{"compound": "GaN(0001) with every outermost Ga singly capped (OH:H2O = 3:1)", "system": "etch step *Ga + *OH + HF(g) → *Ga-F + H2O(g) (HF turning OH into H2O), cell area 1.05 nm²", "method": "r²SCAN+rVV10", "remark": "the polar slab has an unscreened field; the saddle covers only a later part of the step; the surface is metastable, as it has a lower form", "ZPE(TS) − ZPE(IS), with IS the start of the reaction path [eV]": 0.01, "ZPE correction to the transition-state energy (vs. separated reactants) [eV]": 0.13}
{"compound": "(NH2 + H)/AlN(10-10) at full coverage (one NH2 atop each surface Al, one H atop each surface N)", "system": "band of the antisymmetric N-H stretch of NH2 bonded to Al (one mode per cell) at the reacting site after the step N-H* + Hf(NEtMe)4 → N-Hf(NEtMe)3* + HNEtMe, simulation cell of 0.9 nm²", "method": "DFT-PBEsol", "remark": "the product may have lower forms", "harm. freq. [1/cm]": 3460}
{"compound": "amorphous oxide with a metal composition of In:Ga:Zn = 1:1:2", "system": "O atom (bonded to 1 Ga and 2 Zn; 2.15 Å from the defect) at interstitial H (charge -1; as a hydroxyl; nearest metals Zn at 2.3 Å, Zn at 2.4 Å, In at 2.5 Å, Zn at 2.8 Å and Zn at 3.1 Å)", "method": "LAK on r²SCAN geometries", "remark": "such values missed their lab check; a learned potential made the glass; metals trap two of the electrons, and in HSE06 such forms are almost never as stable as charge +1", "C_Q(¹⁷O) [MHz]": 3.58}
{"compound": "gas-phase formation of W(NH2NH)Cl4 and HCl from WCl5 and N2H4 by protonolysis", "method": "ωB97X-D3(BJ)", "transition-state entropy at 298 K and 1 bar (relative to the separated reactants, doublet path, step 2 of 2) [J/(mol K)]": -175.2, "zero-point contribution to the transition-state enthalpy (relative to the separated reactants, doublet path, step 2 of 2) [kJ/mol]": -2.3}
{"compound": "hydroxylated (101) surface of α-cristobalite SiO2, 4.9 OH nm⁻², all single silanols", "system": "reaction O-H* + GaEt3 → O-GaEt2* + C2H6 (first ligand exchange), surface supercell of 1.63 nm²", "method": "r²SCAN+rVV10", "Ga-O internuclear distance across the new bond in the optimized product structure [Å]": 1.84}
{"compound": "pair of neutral Sr and Cd atoms in vacuum", "system": "state: lowest found, energy reference: free atoms", "method": "scalar-relativistic CCSD(T)", "remark": "not checked against measurements", "interatomic potential energy U(r) at r = 0.45 Å [eV]": 3664.9, "interatomic potential energy U(r) at r = 0.5 Å [eV]": 2664.5, "interatomic potential energy U(r) at r = 0.6 Å [eV]": 1526.3, "interatomic potential energy U(r) at r = 0.7 Å [eV]": 922.3, "interatomic potential energy U(r) at r = 0.8 Å [eV]": 558.7, "interatomic potential energy U(r) at r = 0.9 Å [eV]": 340.7}
{"compound": "W at the coincidence interface of Ru(0001) with N-terminated TiN(111)", "system": "one solute atom per 1.01 nm², matched at 16:13 surface cells, rotated by 13.9°, TiN strained by 0.3% and 0.3%", "method": "DFT-PBEsol", "remark": "the same calculation in r2SCAN missed its lab check; an idealized interface, with no sites tried inside the TiN", "Rice-Wang change in cleavage work per impurity atom (negative when embrittling), impurity left on the TiN side of the cleaved interface [eV]": 0.25}
{"compound": "amorphous InGaZnO4 generated with a cooling rate of 270 K/ps", "system": "O atom (bonded to 2 In and 2 Zn; 3.19 Å from the defect) at an O vacancy (charge 0; the missing O was bonded to 1 In, 1 Ga and 1 Zn; nearest metals Ga at 1.6 Å, In at 2.4 Å, Zn at 2.5 Å, Zn at 2.8 Å and In at 3.0 Å)", "method": "LAK on r²SCAN geometries", "remark": "such values missed their lab check; a learned potential made the glass; it may ionize in a larger cell", "C_Q(¹⁷O) [MHz]": -2.96}
{"compound": "H/Ru(0001) (1 ML, fcc hollow)", "system": "C atom (in CH4, which has no bond to the surface; bonded to 4 H) of reacted CH3 (turned into CH4 (with H from the slab, with no bond to the surface)), adsorbate coverage of 0.99 per nm²", "method": "r²SCAN+rVV10", "remark": "other products may be lower", "bond length d(C-H) [Å]": 1.09, "height above the topmost non-hydrogen atom of the adsorbate-free surface [Å]": 3.6}
{"compound": "Si0.5Ge0.5(100) (2×1) reconstruction with one H on each atom of the dimers", "system": "etch step H(g) → H (on the site's own Si), with the surface's Ge-Si parted (the first reaction of H• near the Si-Ge dimer bond of (*Ge)(*GeH)(*Si)SiH), Si site with initial d(Si–H) = 1.49 Å, d(Si–Si) = 2.36 Å, d(Si–Ge) = 2.40, 2.45 Å, 1.22 nm² supercell", "method": "rev-vdW-DF2//r²SCAN+rVV10", "remark": "not checked against measurements; one random arrangement of the alloy", "energy change from the separated reactants to the product [eV]": -1.23}
{"compound": "Ag", "space_group": "#225", "system": "isolated [111] nanowire with a diameter of 0.98 nm, made, 31 atoms/cell, 300 K, I ∥ wire axis", "method": "DFT-r2SCAN", "remark": "not checked against measurements", "ballistic conductance [G₀]": 5.50, "specific ballistic conductance Gb/A [×10¹⁵ S/m²]": 0.565, "(G_bal/A)/(G_bal/A)_bulk": 0.653, "CRTA conductivity divided by the bulk value at identical τ": 0.352}
{"compound": "gaseous RhF(CO)2⁻", "system": "doublet, anion of: dicarbonylfluororhodium", "method": "ωB97X-D3(BJ)", "Hirshfeld charge on Rh [e]": 0.07, "Hirshfeld charge on F [e]": -0.50, "lowest CO ligand charge (Hirshfeld) [e]": -0.30, "highest Hirshfeld charge on any carbonyl ligand [e]": -0.27, "Hirshfeld ρs(Rh)": 0.61, "Hirshfeld ρs(F)": 0.06}
{"compound": "normal As-As bond close to the interface between Al2O3 and the As-terminated In0.5Ga0.5As(001) surface", "system": "1.2 Å into the In0.5Ga0.5As from interface 1, the upper As-terminated (001) face of In0.5Ga0.5As against Al2O3, at a site bonded to 1 As + 1 Ga + 1 In", "method": "DFT-HSE06", "remark": "one site in one model; one charge is only metastable; this method missed its lab check", "ε(+2/+1) − E_VBM, In0.5Ga0.5As [eV]": -0.19, "(+2/+1) charge transition level below the CBM of In0.5Ga0.5As [eV]": 0.71, "defect level (+2/+1) above EV of a-Al2O3 [eV]": 3.88, "EC − Et (+2/+1, a-Al2O3) [eV]": 1.56, "ε(+1/0) − E_VBM, In0.5Ga0.5As [eV]": -0.18, "(+1/0) charge transition level below the CBM of In0.5Ga0.5As [eV]": 0.70}
{"compound": "Ta2N", "space_group": "#162", "system": "Li in solid solution, chemical potentials bounded by the elemental phases or spontaneous vacancy formation, competing compounds not considered", "method": "PBEsol on r²SCAN geometries", "remark": "the same calculation in r2SCAN missed its lab check", "activation energy for Ta-vacancy-mediated diffusion at equilibrium under Ta-rich conditions, referenced to the most stable site [eV]": 6.07, "equilibrium Ea for Ta-vacancy-assisted diffusion from the ground-state site, N-rich [eV]": 4.48}
{"compound": "monoclinic HfO2", "system": "F_i-H_i pair, overall spin moment 1 μB when the defect charge is -1, 0 μB when it is -2, metastable arrangement when it is -1", "method": "DFT-HSE06", "remark": "one charge is never the lowest (negative U); the pair isn't bound at some charges; the host also self-traps holes; such energies were too low in their lab check", "Eem for hole capture at q = -2 (vertical, if radiative) [eV]": 1.15, "vertical absorption energy for exciting a valence band electron to the defect at charge -1 [eV]": 4.88}
{"compound": "reaction Ti(N(CH3)2)Cl* → TiCl* + N(CH3)2* on Si-terminated C49-TiSi2(021) (axes a < c < b)", "method": "r²SCAN+rVV10//rev-vdW-DF2", "remark": "this method puts whole depositions too far uphill", "ΔE of reaction with adsorbates at infinite separation [eV]": -0.21}